{"formula": "BaNi2(PO4)2", "sg": "R-3", "case": "(01-12) surface, ending in O over Ni", "xc": "r2SCAN+U", "on-site magnetic moment μ of the outermost Ni atoms [μB]": 1.65}
{"formula": "SrSn3S4", "sg": "Pm", "case": "Sr-site Li", "xc": "DFT-HSE06", "charge-state transition level (−1/0) referenced to the VBM [eV]": 0.00, "charge-state transition level (−1/0) under the CBM [eV]": 1.08}